Mo-doped Σ7 (21-30)[0001] symmetric tilt grain boundary of hcp Ru, solute on the Ru site 2.3 Å away from the interface plane, boundary area of 0.61 nm² per solute atom
functional: r2SCAN
remark: this method missed its lab check
segregation energy relative to a substitutional site in bulk Ru (negative = favorable segregation): -0.26 eV